First-principles data

an extra He atom in amorphous TaN (in one cell, at the highest saddle of the easiest endless path, with nearby atoms Ta 1.91, N 2.08, Ta 2.27 Å away, without zero-point energy) was studied in RPBE on rescaled r²SCAN geometries (remark: not checked against measurements; one hop may have a higher saddle; an unconverged hop may be higher; for H in metallic glasses such barriers are mostly above the measured ones; a learned potential made the glass), where its E_P per atom, from He gas equals 3.60 eV and its diffusion barrier equals 2.77 eV.

Within DFT-r2SCAN, Cu_La in hexagonal La2O3 (space group P-3m1) (net spin moment: 1 μB for charge -1, 0 μB for charge -2) (remark: it has rearranged away from the named sites) is found to have a generalised configuration coordinate offset ΔQ between the -1 and -2 charge states of 7.38 amu^½ Å and a largest shift in atomic position between the relaxed -1 and -2 charge states of 1.12 angstrom.

The etch step (*N)2(*NH)SiH + HF(g) + NH3(g) → (*N)2SiHF···*NH2 + NH3(g) (HF adding across the Si-N back bond (to *NH), with NH3 as the proton's relay) on β-Si3N4(0001) with 6.0 Si-H and 6.0 NH per nm² (1.50 nm² cell) was studied in r²SCAN+rVV10, where its HOMO level of the slab before the etch step (E_vac = 0) equals -5.15 eV, its lowest unoccupied level of the slab relative to the vacuum level before reaction equals -0.63 eV and its change Δp in the outward component of the cell's electric dipole moment from the starting surface to the activated complex equals 0.00 e Å.

An O atom (bonded to 2 In and 1 Ga at 1.83 to 2.12 Å) in a-InGaZnO (In:Ga:Zn = 4:1:1) (pristine structure from quench run 6) was studied in LAK on r²SCAN geometries (remark: such values missed their lab check; a learned potential made the glass), where its ¹⁷O quadrupole coupling C_Q (eQV_zz/h) equals 5.81 MHz.

interstitial hydrogen close to the interface between HfO2 and GaN(0001) (3.9 Å into amorphous HfO2 from interface 1 (Ga face, (0001), of GaN against HfO2), bonded to 1 O at charge +1 and to 3 Hf at charge -1, E_F at the GaN VBM, vs. H2 molecules) was studied in DFT-HSE06 (remark: one site in one model; its depth differs with its charge; not checked against measurements), where its defect formation energy E_f for q = -1 equals 2.92 eV.

The (Cl_O + V_Zr) complex in monoclinic ZrO2 (charge -1, on the O site with 3 Zr at 2.05 to 2.16 Å, atom: Zr with 6 O at 1.94 to 2.26 Å and 1 Cl at 2.94 Å, 2.3 Å from the defect) was studied in r²SCAN ΔSCF (remark: such values missed their lab check, which had only other elements), where its Zr 3d core-level shift relative to the perfect crystal equals -0.27 eV, its Zr 3d initial-state CLS vs. defect-free bulk equals -0.23 eV and its final-state contribution to the Zr 3d core-level shift relative to the perfect crystal equals -0.04 eV.

Within PBEsol ΔSCF on r²SCAN+rVV10 geometries, an O atom (in C3NiO3; bonded to C; one of 3 alike) of the adsorbed product of the step Ni(CO)4 → Ni(CO)3* + CO on α-cristobalite SiO2 (101) with silanol number α_OH = 4.9 nm⁻² (single silanols) (surface concentration Γ = 0.61 nm⁻²) (remark: not checked against measurements; the product may have lower forms) is found to have a ΔBE(O 1s) vs. O bonded to C in Ni(CO)4(g) of -1.09 eV.

Within DD-PBE0 on HSE06 geometries, the (Mg_Hf + H_i) complex in o-HfO2 (space group Pca2_1) (charge 0, spin 1/2, about C1 symmetry, nucleus: H with 1 O at 0.98 Å, 1 Mg at 2.16 Å and 1 Hf at 2.52 Å, part of the defect, 2.99 Å from the atom with the most spin) (remark: this charge is never the stable one; the electron may be partly the host's own) is found to have an A_iso(¹H) of -0.24 MHz, a ¹H dipolar hyperfine coupling T (A∥ = a_iso + 2T) of 2.32 MHz and a net spin within the atom's Voronoi cell of 0.000 electrons.

A random distribution of Cl on the Ir sublattice of IrAl (space group Pm-3m) (concentration 24% on the iridium sublattice, 11.8 per 100 sites overall) was studied in DFT-PBEsol (remark: the lattice partly rebuilt itself on relaxing; a cell changed shape, which a film might not allow; not fully relaxed), where its closest Cl···Cl contact equals 2.65 angstrom, its closest Cl···Ir contact equals 2.25 angstrom, its closest Cl···Al contact equals 2.17 angstrom, its closest Ir···Ir contact equals 2.65 angstrom, its closest Ir···Al contact equals 2.34 angstrom and its closest Al···Al contact equals 2.54 angstrom.

Within DFT-HSE06, an O vacancy with added 2 F near the interface of Si4O5N2 on Si(001) (1.5 Å into the amorphous Si4O5N2 from interface 1) (remark: one site in one model) is found to have a total spin magnetization in charge state 0 of 0.00 Bohr magnetons.

Within r²SCAN+rVV10, a zero-bias junction of FE Hf0.5Zr0.5O2(001) (Pca2_1) with Ti-terminated TiN(111) on both sides (8 cation planes thick, ordered alloy, rock-salt TiN strained to fit the film, abrupt single-domain model, polarization counted from cubic fluorite, with Nb in place of the metal of the electrode's first plane at its top interface, polarized toward the top interface, at the interface that the polarization points away from) (remark: not checked against measurements) is found to have a surface density of contacts between the film's Hf and the electrode's Ti of 13.9 per nm², a d_min(Hf_film–Ti_electrode) of 2.96 angstrom and a mean separation of film Hf and electrode Ti atoms in contact across the interface of 3.48 angstrom.

Within DFT-HSE06, Fe substituting for Ga near the a-HfO2/a-InGaZnO4 interface (2.9 Å into the a-InGaZnO4 from interface 1) (remark: one site in one model) is found to have a defect level (+1/0) above E_V of a-InGaZnO4 of 1.28 eV.

Within DFT-r2SCAN, an O atom (neighbours Zn at 2.00 Å (which has 4 O), Zn at 2.00 Å (4 O), Zn at 2.06 Å (4 O), Zn at 2.08 Å (3 O), Zn at 2.20 Å (4 O); 4.05 Å from the defect) at an O vacancy holding one H (charge 0; as H on metal; the missing O was bonded to 1 In and 3 Zn; nearest metals Zn at 1.7 Å, Zn at 2.0 Å, Zn at 2.2 Å, In at 2.7 Å and Zn at 3.2 Å) in a-In-Zn-O (cation ratio In:Zn = 1:5) (remark: a learned potential made the glass) is found to have an atomic s spin population ρ_s in the PAW sphere of 0.005 electrons and an atomic p spin population (PAW sphere) of 0.083 electrons.

The reaction O-H* + MnCp2 → O-Mn(C5H5)* + CpH (first ligand exchange) on hydroxylated α-Al2O3(0001), with 15.3 bridging OH per nm² (1.37 nm² cell) was studied in RPBE//r²SCAN+rVV10 (remark: r2SCAN+rVV10 missed its lab check on barriers; a higher saddle may lie on the way; a spin crossing wasn't calculated; the saddle covers only a later part of the step), where its activation barrier relative to the adsorbed state equals 1.82 eV and its apparent barrier referenced to separated reactants equals 1.32 eV.

Within r²SCAN+rVV10 on rescaled r²SCAN geometries, one argon atom captured by a single vacancy in Ta (space group Im-3m) (remark: not checked against measurements) is found to have a log₁₀ c_v for 50% Ar trapping at 100 °C (c_v in vacancies per host atom) of -61.6, a log₁₀ c_v for 50% Ar trapping at 400 °C (c_v in vacancies per host atom) of -34.6 and a log₁₀ c_v for 50% Ar trapping at 800 °C (c_v in vacancies per host atom) of -22.1.

the aqueous reaction of the HF2⁻ ion with B(OH)2-OSi(OH)3 (a model cluster for borosilicate glass) that breaks the B–O bond (+1 explicit H2O, [etchant] = 1 M, associative route) was studied in ωB97M-V/SMD//B3LYP-D4 (remark: this method missed its lab check; the change with temperature is unreliable; with so few waters the barrier may be far off), where its Gibbs free energy barrier at 80 °C (largest rise from the reactants or any preceding minimum) equals 55.3 kJ mol⁻¹ and its common logarithm of the transition-state theory (TST) rate per bond per second in 1 molar etchant at 80 °C equals 4.7.

Within HSE06 on r²SCAN geometries, C-substituted AlAs (F-43m, Al-site dopant fraction 6.25%, dopant concentration 1.4×10²¹ cm⁻³) (non-SOC calculation, ordered array of neutral impurities, host at its undoped r2SCAN lattice constants) (remark: not checked against measurements; one dopant per cell can't show mixed charge states) is found to have a number of free carriers per dopant atom in the host bands of 0.00.

Re-substituted InGaZnO4 (R3m, 11.1% of the In sublattice, 1.4×10²¹ cm⁻³) (Ga and Zn on separate crystal planes, periodically arranged neutral dopants, cell fixed to the undoped r2SCAN one, spin-orbit interaction omitted) was studied in LAK on r²SCAN geometries (remark: not checked against measurements), where its band centre of the minority-spin Re d states in the conduction band above the VBM equals 3.91 eV, its lower edge of the minority-spin Re d resonance in the conduction band relative to the valence band maximum equals 3.74 eV, its top of the minority-spin Re d level in the conduction band above the valence band edge equals 4.33 eV, its fractional occupation of the conduction-band Re d level in the minority spin channel equals 0.0 % and its Re-projected weight of the minority-spin Re d level within the conduction band equals 66 %.

An O atom (bonded to 1 In and 2 Ga; 2.22 Å from the defect) at interstitial H (charge +1; as a hydroxyl; nearest metals Ga at 2.4 Å, Ga at 2.6 Å, In at 2.8 Å, In at 3.1 Å and Zn at 3.3 Å) in InGaZnO4 in a low-density amorphous state at 5.24 g/cm³ was studied in LAK on r²SCAN geometries (remark: such values missed their lab check; a learned potential made the glass; includes a lasting rearrangement of the glass), where its ¹⁷O quadrupole coupling C_Q (eQV_zz/h) equals 3.96 MHz.

Within DFT-HSE06, the (Cd_Ga + Cd_Ga) complex in wurtzite GaN (space group P6_3mc) (most stable geometry for each charge state) (remark: the spin is unsure; not checked against measurements) is found to have a thermodynamic transition level ε(+1/0) relative to the valence band maximum at a hydrostatic volumetric strain of -1.5% of 0.088 eV, a thermodynamic transition level ε(+1/0) relative to the valence band maximum at a hydrostatic volumetric strain of +1.5% of 0.109 eV, a Fermi level above E_V at which the stable charge state changes between +1 and 0, with -2% biaxial strain in the (001) plane of 0.067 eV, a Fermi level above E_V at which the stable charge state changes between +1 and 0, with +2% biaxial strain in the (001) plane of 0.038 eV, a defect level E(+1/0) − E_v in the most stable orientation, uniaxially stressed along [100] to -1% strain of 0.083 eV and a defect level E(+1/0) − E_v in the most stable orientation, uniaxially stressed along [100] to +1% strain of 0.095 eV.

α-Ga2O3:Sn (R-3c) with 1.56% of Ga replaced by Sn (6.5 × 10^20 cm^-3) (non-SOC calculation, ordered array of neutral impurities, host at its undoped r2SCAN lattice constants) was studied in TASK on r²SCAN geometries (remark: the same calculation in HSE06 missed its lab check), where its optical effective mass for E ∥ c (pure host, rigid bands, equal electron count) equals 0.401 mₑ and its optical effective mass normal to c of the undoped host at the same electron density in the rigid-band approximation equals 0.382 mₑ.

A C atom (in C3H9Si; bonded to 3 H and Si; one of 3 alike) of reacted SiMe3(NHSiMe3) (split into C3H9Si (on Si) and C3H10NSi (on Si)) on bare Pnma-NiSi(010) (shortest cell edge along b) (surface concentration Γ = 0.44 nm⁻²) was studied in PBEsol ΔSCF on r²SCAN+rVV10 geometries (remark: not checked against measurements; the thin slab distorts; the surface is metastable, as it has a lower form; other products may be lower), where its core-level C 1s binding-energy shift (relative to C bonded to 3 H and Si in gaseous SiMe3(NHSiMe3), after adding the adsorbate-free surface's work function) equals -0.95 eV.

An O atom (bonded to 3 In and 1 Ga at 2.00 to 2.24 Å) (the lower in coupling of 2 such) in a-In-Ga-O (cation ratio In:Ga = 2:1) (pristine structure from quench run 3) was studied in LAK on r²SCAN geometries (remark: such values missed their lab check; a learned potential made the glass), where its ¹⁷O quadrupole coupling C_Q (eQV_zz/h) equals -1.74 MHz.

Within rev-vdW-DF2, an adlayer of NH2 on Al-terminated D023-ZrAl3(110) (1.47 nm² surface supercell) (remark: the surface itself rearranges; lies above a mixture of thinner and denser layers in rev-vdW-DF2) is found to have a work function at a coverage of 8.2 per nm² of 2.27 eV and an average QTAIM (Bader) charge per adsorbate at 8.2 nm⁻² of -0.93 e.